First-principles data

r2SCAN meta-GGA run on HfZrTiN₃ (P3m1, #156) finished: volume = 11.1 Å³ per atom